crystal; symmetry; system; method; remark; result
α-Al2O3; R-3c, rhombohedral; chromium-for-aluminum substitution, total magnetic moment 4 μB for q = -1 and 5 μB for q = -2; HSE06; "from an extrapolated curve; such barriers missed their lab check, and real ones can be far lower"; Marcus capture barrier (electron capture at charge -1) 0.30 eV
low quartz (SiO2); -; copper interstitial, net magnetization 1 μB (q = 0), 0 μB (q = -1), metastable geometry for q = -1; DD-r2SCAN; "one charge is never the lowest (negative U); such barriers missed their lab check, and real ones can be far lower"; Marcus capture barrier (electron capture at charge 0) 0.20 eV
beta-Si3N4; P63/m, hexagonal; silicon antisite on the nitrogen site neighboring the nitrogen vacancy, N sites: CN = 3 to Si, d_avg = 1.73 Å, and CN = 3 to Si, d_avg = 1.74 Å, M = 0 μB (q = +2), 1 μB (q = +1), metastable at q = +1; HISS; such barriers missed their lab check, and real ones can be far lower; "Marcus capture barrier (electron capture at charge +2) 1.25 eV; classical capture barrier from the configuration-coordinate curves (hole capture at charge +1) 1.82 eV; Marcus capture barrier (hole capture at charge +1) 1.41 eV"
4H-SiC; P63mc; S on C's site, on the hexagonal site of C, net spin 1 μB at charge +1 and 0 μB at charge 0; HISS; such barriers missed their lab check, and real ones can be far lower; Marcus capture barrier (electron capture at charge +1) 0.00 eV
zinc-blende SiGe; F-43m; Pd on Si's site, an ordered alloy, net spin 0 μB at charge 0 and 1 μB at charge -1; DD-r2SCAN; "the same atoms are lower as another defect; the spin is unsure; other motions may carry the capture; the carrier changes its orbital on the way; such barriers missed their lab check, and real ones can be far lower"; Marcus capture barrier (hole capture at charge -1) 0.55 eV
Si; -; substitutional nitrogen impurity, total magnetic moment 0 μB for q = +1 and 1 μB for q = 0; r2SCAN; "other motions may carry the capture; the carrier changes its orbital on the way; from an extrapolated curve; such barriers missed their lab check, and real ones can be far lower"; Marcus capture barrier (electron capture at charge +1) 0.04 eV
ferroelectric orthorhombic HfO2; -; oxygen vacancy, 4-coordinate O site, mean O–Hf bond length 2.18 Å, spin-only moments 0 μB (charge +2) and 1 μB (charge +1), charge +1 in a higher-lying local minimum; HISS; such barriers missed their lab check, and real ones can be far lower; "Marcus capture barrier (electron capture at charge +2) 0.17 eV; classical capture barrier from the configuration-coordinate curves (hole capture at charge +1) 2.05 eV; Marcus capture barrier (hole capture at charge +1) 1.32 eV"
gallium nitride GaN; -; gallium vacancy, total magnetic moment 3 μB for q = 0 and 2 μB for q = -1; DD-r2SCAN; "the spin is unsure; the carrier changes its orbital on the way; the carrier moves to other atoms on the way, and a lower barrier may exist; such barriers missed their lab check, and real ones can be far lower"; Marcus capture barrier (hole capture at charge -1) 0.64 eV